Simulation summary

hydroxylated alpha-phase Al<sub>2</sub>O<sub>3</sub> (0001) with 15.3 × 10¹⁴ bridging OH groups per cm², surface O atom (bonded to 2 Al, and to Si of the adsorbate; accepting an H bond from O; 0.2 Å above the adsorbate-free surface's top heavy atom) beside the adsorbed product of the step O-H* + SiMe2(NMe2)2 → O-SiMe2(NMe2)* + HNMe2, coverage 0.73 per nm² | r²SCAN+rVV10 (remark: the product may have lower forms) | O-Al bond length (min) 1.85 Å | d<sub>max</sub>(O–Al) 2.07 Å | surface–adsorbate O–Si bond length 1.64 Å | H-bond distance as acceptor, measured to the H on the donor O 2.24 Å